Compound & Case & Method & Bond length r(H–O) in the defect centre [Å] & H···A distance (A = nearest acceptor faced by the defect H, here O) [Å] \\
\hline
theta-Al$_2$O$_3$ & H$_{\mathrm{i}}$ center, charge +1, Cs symmetry & RPBE at r²SCAN's lattice & 0.981 & 2.119 \\